DFT results

Rh_{Mg} in magnesium oxide (charge 0, spin 1/2, about D4h symmetry, nucleus: Mg with 6 O at 2.09 to 2.10 Å, 4.22 Å from the atom with the most spin, mean of 4 alike) was studied in r²SCAN on HSE06 geometries, where its magnesium-25 quadrupole coupling constant eQV_zz/h equals 1.25 MHz and its net spin within the atom's Voronoi cell equals 0.001 electrons.